Within LAK on r2SCAN geometries, a Zn atom (bonded to 4 O at 1.91 to 2.23 Å) in amorphous InGaZnO₄ with a low mass density of 4.75 g cm⁻³ (defect-free, quenched sample 4) (remark: such values missed their lab check; a learned potential made the glass) is found to have a quadrupole coupling C_Q of ⁶⁷Zn of 38.7 MHz.